Computed values

r²SCAN gives Ag₂SbSn (R-3m) (remark: doubtful: it relaxed to a cell whose proportions differ from the given one's by over 8%) a ρλ perpendicular to the c-axis of 11.40 10⁻¹⁶ Ω m² and a ρλ along the c-axis of 8.208 10⁻¹⁶ Ω m².

r²SCAN+rVV10 predicts that AuNiPtTa (I-4m2) has a ρλ perpendicular to the c-axis of 12.26 10⁻¹⁶ Ω m² and a ρλ along the c-axis of 30.04 10⁻¹⁶ Ω m².

r²SCAN gives BaLaPd₂ (P4/mmm) a ρλ perpendicular to the c-axis of 14.54 10⁻¹⁶ Ω m² and a ρλ along the c-axis of 24.32 10⁻¹⁶ Ω m².

LDA predicts that RhW (P4/mmm) has a ρλ perpendicular to the c-axis of 7.116 10⁻¹⁶ Ω m², a ρλ along the c-axis of 8.198 10⁻¹⁶ Ω m², a Hill shear modulus of 179.5 GPa, a Young's modulus (Voigt–Reuss–Hill average) of 459.1 GPa, an elastic modulus C11 of 686.1 GPa and an elastic modulus C12 of 120.9 GPa.

r²SCAN predicts that CuTi₂W (P4/mmm) (on the lattice of Ti2WAl) has a ρλ perpendicular to the c-axis of 8.243 10⁻¹⁶ Ω m² and a ρλ along the c-axis of 10.89 10⁻¹⁶ Ω m².

GGA-PBEsol predicts that Ca₂LiNSr (P4/mmm) has a ρλ perpendicular to the c-axis of 18.72 10⁻¹⁶ Ω m², a ρλ along the c-axis of 16.12 10⁻¹⁶ Ω m², a Poisson's ratio from the Hill-averaged bulk and shear moduli of 0.237, a polycrystalline longitudinal sound velocity of 5.349 km/s, a polycrystalline transverse sound velocity of 3.142 km/s and a θD from the mean sound velocity of 350.4 K.

GGA-PBEsol gives GaPt₂Zn (I4/mmm) a ρλ perpendicular to the c-axis of 16.29 10⁻¹⁶ Ω m² and a ρλ along the c-axis of 6.745 10⁻¹⁶ Ω m².

GGA-PBEsol gives niobium monosulfide (P-6m2) a ρλ perpendicular to the c-axis of 9.358 10⁻¹⁶ Ω m², a ρλ along the c-axis of 6.124 10⁻¹⁶ Ω m² and a ΔE relative to the NiAs-type structure of 18.40 meV per atom.

r²SCAN gives AsTeY₂ (R3m) (on the lattice of Sc2AsTe) a ρλ perpendicular to the c-axis of 15.74 10⁻¹⁶ Ω m² and a ρλ along the c-axis of 76.60 10⁻¹⁶ Ω m².

r²SCAN predicts that Ag3Sn (I4/mmm) has a ρλ perpendicular to the c-axis of 10.75 10⁻¹⁶ Ω m² and a ρλ along the c-axis of 12.13 10⁻¹⁶ Ω m².

GGA-PBEsol gives GePdZr₂ (P4/mmm) a ρλ perpendicular to the c-axis of 8.108 10⁻¹⁶ Ω m² and a ρλ along the c-axis of 15.92 10⁻¹⁶ Ω m².

LDA gives Pd (Fm-3m) (-1.5% biaxial strain in the (111) plane) a ρλ perpendicular to the c-axis of 3.761 10⁻¹⁶ Ω m², a ρλ along the c-axis of 4.846 10⁻¹⁶ Ω m², a ΔE vs. the undeformed cell of 7.105 meV per atom and a direction-averaged in-plane stress σip (positive for tension) of -6.021 GPa.

r²SCAN predicts that WN (P63mc) has a ρλ perpendicular to the c-axis of 9.555 10⁻¹⁶ Ω m², a ρλ along the c-axis of 5.776 10⁻¹⁶ Ω m² and an E − E(Cm) of 320.4 meV per atom.

r²SCAN predicts that VZr (P4/nmm) has a ρλ perpendicular to the c-axis of 8.979 10⁻¹⁶ Ω m² and a ρλ along the c-axis of 23.16 10⁻¹⁶ Ω m².

GGA-PBEsol gives RhPt2Zn3 (P4/mmm) a ρλ perpendicular to the c-axis of 15.13 10⁻¹⁶ Ω m², a ρλ along the c-axis of 22.02 10⁻¹⁶ Ω m² and a Poisson's ratio from the Hill-averaged bulk and shear moduli of 0.381.

r²SCAN-L gives AlB (R-3m) a ρλ perpendicular to the c-axis of 7.315 10⁻¹⁶ Ω m² and a ρλ along the c-axis of 8.348 10⁻¹⁶ Ω m².

GGA-PBEsol predicts that Ca₂S₃Y (P-3m1) has a ρλ perpendicular to the c-axis of 20.17 10⁻¹⁶ Ω m², a ρλ along the c-axis of 106.2 10⁻¹⁶ Ω m², a Poisson's ratio from the Hill-averaged bulk and shear moduli of 0.228, a polycrystalline longitudinal sound velocity of 6.376 km/s, a polycrystalline transverse sound velocity of 3.784 km/s and a θD from the mean sound velocity of 449.1 K.

N12 predicts that AuNi₂Sn (P4/mmm) has a ρλ perpendicular to the c-axis of 10.54 10⁻¹⁶ Ω m² and a ρλ along the c-axis of 16.25 10⁻¹⁶ Ω m².

r²SCAN predicts that CaLaPd (I4mm) has a ρλ perpendicular to the c-axis of 16.21 10⁻¹⁶ Ω m² and a ρλ along the c-axis of 17.98 10⁻¹⁶ Ω m².

r²SCAN gives RhTaTi₂ (P4/mmm) a ρλ perpendicular to the c-axis of 7.685 10⁻¹⁶ Ω m² and a ρλ along the c-axis of 19.72 10⁻¹⁶ Ω m².

r²SCAN predicts that Nb₂PSi (P4mm) has a ρλ perpendicular to the c-axis of 10.64 10⁻¹⁶ Ω m² and a ρλ along the c-axis of 49.26 10⁻¹⁶ Ω m².

r²SCAN gives CoPdSn₂ (P-3m1) a ρλ perpendicular to the c-axis of 7.434 10⁻¹⁶ Ω m² and a ρλ along the c-axis of 20.77 10⁻¹⁶ Ω m².

N12 predicts that IrRh (P4/mmm) has a ρλ perpendicular to the c-axis of 3.598 10⁻¹⁶ Ω m² and a ρλ along the c-axis of 3.755 10⁻¹⁶ Ω m².

GGA-PBEsol gives HfTiSb (P4/nmm) a ρλ perpendicular to the c-axis of 13.47 10⁻¹⁶ Ω m², a ρλ along the c-axis of 33.63 10⁻¹⁶ Ω m², a Poisson's ratio from the Hill-averaged bulk and shear moduli of 0.374, a polycrystalline longitudinal sound velocity of 4.273 km/s, a polycrystalline transverse sound velocity of 1.916 km/s and a θD from the mean sound velocity of 238.8 K.